Simulation summary

| Compound | Space group | Case | Theory | Remark | E_f [eV] |
|---|---|---|---|---|---|
| ZrTi3N4 | Pm-3m | V_N (q = 0) (next to 6 Ti), 32-atom cell, from the pure elements | DFT (r2SCAN) | - | 2.89 |
| PtGe2 | Pnnm | neutral Pt interstitial, 24-atom cell, Pt-rich | DFT-LDA | doubtful: it includes the strain energy of another functional's geometry | 0.63 |
| Pd4GeSi | P-6 | V_Ge (q = 0) (9-fold site), 36-atom cell, from the pure elements | PET-OMAD-S (machine-learned potential) | - | 2.01 |
| MgLa6Al | P4/mmm | V_Al (q = 0), 32-atom cell, from the pure elements | DFT (PBEsol) | - | 2.40 |
| SnGeSeTe | R3m | V_Sn (q = 0), 28-atom cell, from the pure elements | DFT (PBEsol) | doubtful | 1.04 |
| IrCoCu2Al4 | Cmm2 | V_Co (q = 0), 32-atom cell, from the pure elements | DFT (PBE) | - | 2.13 |
| Ta2Si | I4/mcm | neutral Si vacancy, 24-atom cell, Si-rich | DFT (PBE) | - | 3.34 |
| Hf2GeSiO8 | I-4 | V_Hf (q = 0) (site 1 of 2), 24-atom cell, from the pure elements | SevenNet-l3i5 (machine-learned potential) | - | 16.57 |
| LuNi2B2C | I4/mmm | V_B (q = 0), 30-atom cell, from the pure elements | DFT (r2SCAN) | doubtful: it includes the strain energy of another functional's geometry | 1.71 |
| MgZn3O4 | Amm2 | V_Mg (q = 0), 32-atom cell, from the pure elements | MACE-MPA-0 (machine-learned potential) | - | 6.53 |
| TiNbW2Al12 | I4/mmm | Nb_W (q = 0), 32-atom cell, from the pure elements | PET-OMAD-S (machine-learned potential) | - | -1.10 |
| LaZnSbO | P4/nmm | V_Sb (q = 0), 32-atom cell, from the pure elements | DFT-LDA | doubtful: it includes the strain energy of another functional's geometry | 1.99 |